DFT results

With PBE, we obtain for the P$_\text{N}$ defect in rocksalt hafnium(III) nitride (1 out of 16) a near-Fermi-level density of states (DOS, window half-width ≈ 0.4 eV) of 0.303 states/eV per atom.
With TPSS, we obtain for hexagonal GaSrGe (P-6m2) a near-Fermi-level density of states (DOS, window half-width ≈ 0.4 eV) of 0.394 states/eV per atom.
With SCAN, we obtain for shandite-type Sn$_{2}$Ni$_{3}$S$_{2}$ (R-3m) (remark: doubtful) a near-Fermi-level density of states (DOS, window half-width ≈ 0.4 eV) of 0.434 states/eV per atom.
Calculations on Ge7C (P-43m) with GFN1-xTB (tight binding) yield a near-Fermi-level density of states (DOS, window half-width ≈ 0.4 eV) of 0.125 states/eV per atom.
With r2SCAN, we obtain for cubic Laves phase Al$_{2}$Lu a near-Fermi-level density of states (DOS, window half-width ≈ 0.4 eV) of 0.458 states/eV per atom.
With RPBE, we obtain for monoclinic Ni$_{3}$Pt$_{2}$CoFe$_{2}$ (C2/m) a near-Fermi-level density of states (DOS, window half-width ≈ 0.4 eV) of 0.870 states/eV per atom, a spin polarization around the Fermi energy of -57.20 % and a maximum atom-resolved spin moment of 2.959 μB.
Calculations on B2 MgAu (Pm-3m) with PW91 yield a near-Fermi-level density of states (DOS, window half-width ≈ 0.4 eV) of 0.286 states/eV per atom.
Calculations on the Al$_\text{Fe}$ defect in tetragonal elemental iron (Fe) (I4/mmm) (1 out of 32) with PBE yield a near-Fermi-level density of states (DOS, window half-width ≈ 0.4 eV) of 1.260 states/eV per atom, a spin polarization around the Fermi energy of -0.86 %, a M$_{tot}$ per cell of 2.456 μB and a maximum atom-resolved spin moment of 1.704 μB.